DFT results

InKRb2I4 (P2/m) by r2SCAN -> mean distance from the K site to its 6 nearest neighbours 3.556 Å
ThLi2K2O4 (C2/m) by r2SCAN -> mean distance from the K site to its 6 nearest neighbours 2.843 Å
RuLa2KO6 (C2/m) by HSE06 (remark: not the ground state) -> mean distance from the K site to its 6 nearest neighbours 2.632 Å
Cs2RbKF4 (P2/m) by HSE06 -> mean distance from the K site to its 6 nearest neighbours 2.796 Å
dipotassium cyanamide (C2/m) by HSE06 -> mean distance from the K site to its 6 nearest neighbours 2.900 Å